First-principles data

* amorphous In-Ga-Zn oxide (In:Ga:Zn = 1:3:6), hydroxyl's O at an O vacancy holding two H (charge +2): LAK ΔSCF on r2SCAN geometries (remark: a learned potential made the glass; some sites aren't minima in HSE06; some sites include a lasting rearrangement of the glass) scatter (1σ) of the core-level O 1s binding-energy shift (over 8 sites) 0.42 eV
* amorphous GaZnO_x (Ga/Zn = 1/5), hydroxyl's O at interstitial H (charge -1; with two electrons trapped on metals): r2SCAN ΔSCF (remark: a learned potential made the glass; some sites may ionize in a larger cell; most sites include a lasting rearrangement of the glass; most sites are probably less stable than at charge +1) scatter (1σ) of the core-level O 1s binding-energy shift (over 30 sites) 0.43 eV